DFT results

Task: estimate the HSEsol result for TaZn7Ge8As12P4 (space group P1, no. 1).
Answer: formation energy per atom -0.15 eV/atom

Task: estimate the DFT-r2SCAN result for intermetallic SrMgAg (space group Pnma, no. 62).
Answer: B_0 35 GPa

Task: estimate the DFT-r2SCAN result for willemite (Zn2SiO4).
Answer: ρ 4.26 g/cm3, decomposition energy (negative if stable) -33 meV per atom and atomization energy per atom 4.97 eV/atom
As measured, it has a density of 4.04 g/cm³ (willemite, specific gravity of natural mineral).

Task: estimate the r²SCAN+rVV10 result for the (10-11) surface plane of lutetium aluminum carbide (LuAl3C3) (space group P63/mmc, no. 194) (remark: may be polar).
Answer: surface energy σ 2.43 J/m²